Calculated properties

With DFT-PBEsol, we obtain for CdCo3O4 in Pm-3m (remark: not the ground state) a mass per unit volume of 7.119 g cm⁻³, an average nearest-neighbor distance ⟨dNN⟩ of 2.176 Å, an a-axis length of 4.351 Å, a mean interatomic distance between cadmium and its 6 nearest neighbouring atoms of 2.176 Å and a mean interatomic distance between cobalt and its 6 nearest neighbouring atoms of 2.176 Å. With DFT-PBEsol, we obtain for a (110)-oriented Ru3Nb5 surface in P4/mmm (4.5 Å thick) a calculated band gap Eg of 0.00 eV.